## reaction Rh(acac)(cod)* → Rh(acac)* + cod* on Rh(111) precovered with 10.2 H per nm², 1.57 nm² cell, acac: acetylacetonate, cod: 1,5-cyclooctadiene
optB88-vdW//rev-vdW-DF2 results
remark: the same calculation in rev-vdW-DF2 missed its lab check on clean surfaces' barriers; only an estimate, as no saddle converged
activation barrier from the adsorbed reactant: 1.68 eV
energy of the transition state relative to the gas-phase reactant: -0.74 eV

## β-ZrF4(100) with one added ZrF4 unit, ligand transfer F* + SOCl2 → Cl* + SOFCl, which hands Cl to the added Zr atom (originally bonded to 6 F), lateral cell area of 1.54 nm²
r²SCAN+rVV10 results
zero-point correction to the activation barrier (from the adsorbed state): -0.04 eV
zero-point correction to the transition-state energy (relative to the separated reactants): 0.01 eV
zero-point correction to the adsorption energy before reaction: 0.05 eV
zero-point correction to the reaction energy (from the separated reactants to the separated products): 0.01 eV

## substitutional Co on Ti sites at the (113) twin boundary of C54-TiSi2, substituting on the most open Ti site, one solute atom per 0.72 nm², with a the shortest axis and c the longest
r²SCAN results
remark: not checked against measurements
segregation energy from a substitutional site in bulk TiSi2 (negative if bound): -0.93 eV

## amorphous Ta2O5 with a surface OH density of 4.7 nm⁻², reaction O-AlMe2* + H2O → O-AlMe(OH)* + CH4 (co-reactant's ligand exchange; following O-H* + AlMe3 → O-AlMe2* + CH4; the grafted Al is bonded to one O and one OH of the surface), periodic cell with a 1.27 nm² cross section
r²SCAN+rVV10 results
remark: one patch of a glass that a learned potential made
change in the cell's outward dipole (after the step, with any gaseous product gone, from the surface before the step): 0.27 e Å

## TiN/Al0.67Sc0.33N/TiN stack in short circuit ((0001)-oriented wurtzite film, Ti-terminated (111) electrodes), 8 cation planes thick, ordered alloy with zigzag chains of the rarer cation, rock-salt TiN strained to fit the film, abrupt single-domain model, with Pt in place of the metal of the electrode's first plane at its top interface, polarized away from the top interface, at the interface that the polarization points toward
r²SCAN+rVV10 results
remark: not checked against measurements; the electrode is strained by up to 5.6%; an electrode reconstructed
distance from the film's outermost cations to the electrode's first plane: 2.60 Å
buckling of the electrode's first plane: 0.22 Å
Bader charge of the nearer half of the electrode: 0.49 e/nm²
mean Bader charge of the film's outermost N: -2.23 e
greatest height of the film's N beyond its outermost cations: -0.49 Å

## gold (Au) (Fm-3m, cubic), Cd impurity
RPBE on r²SCAN geometries results
remark: the same calculation in r2SCAN missed its lab check on differences between solutes
equilibrium activation energy of diffusion by vacancies, from its most stable site: 0.69 eV

## O vacancy holding one H in amorphous In-Ga oxide (In:Ga = 1:1), site-averaged
HSE06 (relaxed in HSE06) + transition-state theory with r²SCAN prefactors results
remark: a learned potential made the glass; not checked against measurements; in r2SCAN it would probably ionise first at some sites
log10 of the lowest-barrier hop's rate per second (charge +1, H moves among the metals, at 100 °C): -7.0
log10 of the lowest-barrier hop's rate per second (charge +1, H moves among the metals, at 250 °C): -1.2

## bare, unpassivated (100) TiN, N atom (in C2H6N; bonded to 2 C, and to Ti of the surface) of the adsorbed product of the step SiH(NMe2)3 → SiH(NMe2)2* + NMe2*, adsorbate coverage of 0.86 per nm²
r²SCAN on r²SCAN+rVV10 geometries results
remark: the program warned about the relaxation's electronic state; the product may have lower forms
Bader charge of N (ground state): -1.23 e
Bader charge of N (with the core hole, counting its charge): -1.19 e
adsorbate's gain of Bader electrons with the core hole (which overstates the charge transfer): 0.56

## C diffusion along the Σ19 (116)[1-10] symmetric tilt grain boundary in bcc Mo
r²SCAN results
remark: this method missed its lab check
energy of the substitutional C above the most stable state of C there: 1.21 eV
energy of the interstitial C above the most stable state of C there: 0.00 eV

## SiFI3 on Co/Si-terminated CoSi2(110)
RPBE//rev-vdW-DF2 results
remark: the same calculation in rev-vdW-DF2 missed its lab check
adsorption energy (negative if bound): 0.21 eV
formation energy (against HF(g), SiH4(g), HI(g) and H2(g)): -2.60 eV

## (111)-oriented rock-salt MgO/ZnO superlattice, alternating 2 and 1 cation layers, zero-stress cell, space group P-3m1, pseudocubic axes a ≤ b ≤ c, single domain, 0 K, constant strain
r²SCAN+rVV10 with PBEsol's Born charges and ε∞ results
remark: not checked against measurements; r2SCAN+rVV10 misses the rise in permittivity seen in real (Be,Mg)O films
mean static permittivity: 12.5
static permittivity normal to the layers: 11.8
static permittivity along a: 12.5
static permittivity along b: 12.5
static permittivity along c: 12.5

## thermal ALD of RhAl on Al/Rh-terminated RhAl(110) from Rh(CH2CHCH2)(CO)2, then Al(CH3)2Cl, then H2, doses: 10 Pa for 2 s then 100 Pa for 10 s then 100 Pa for 10 s, with 5 s purges
a mean-field microkinetic model on rev-vdW-DF2 (worse than guessing on published processes) results
remark: this model missed its lab check; the window may not be saturated; the model has no sink for the precursor's carbon, so any that stays limits growth; the precursor may go on decomposing, so the real window may end far lower; the film may be impure; the window has gaps
lowest temperature of the ALD window (scanned from 50 to 400 °C): 125 °C

## indium gallium oxide (amorphous, 2 In per 1 Ga), O atom (bonded to 4 In; 2.99 Å from the defect) at interstitial H (charge -1; as H on metal; nearest metals Ga at 1.6 Å, In at 2.1 Å, In at 2.6 Å, In at 3.2 Å and In at 3.5 Å)
r²SCAN results
remark: not checked against measurements; a learned potential made the glass; usually not the lowest form at this charge; without the cell's charged background, about 0.2 eV higher per unit of positive charge; with the core hole its sign may differ
initial-state O 1s binding-energy shift (relative to its element's mean in the defect-free film): 0.13 eV
initial-state O 1s binding-energy shift (relative to the same atom without the defect): -0.06 eV

## in-plane Ru diffusion at the Cu(111)/TiN(111) coincidence interface (Ti-terminated TiN), 4:3 lattice match, 30° rotation, strains of -2.4% and -2.4% in TiN
GGA-PBEsol results
remark: the same calculation in r2SCAN missed its lab check; an idealized interface; may depend on the cell's width
activation energy in the easiest direction minus the bulk's: -0.68 eV
activation energy in the easiest direction minus the bulk's, plus the segregation energy: -1.60 eV

## isolated Zr adatom on clean anatase TiO2(101)
rev-vdW-DF2 results
remark: the same calculation in r2SCAN+rVV10 missed its lab check on metal adatoms; the adatom is metastable, as it's lower once it enters or rearranges the surface
adsorption energy from the free atom (negative if bound): -6.617 eV

## bare GaAs(110), reaction N2H4 → NHNH2* + H* (dissociative adsorption), 1.35 nm² cell
r²SCAN+rVV10 results
length of the new H-As bond in the product: 1.51 Å
length of the new N-Ga bond in the product: 1.95 Å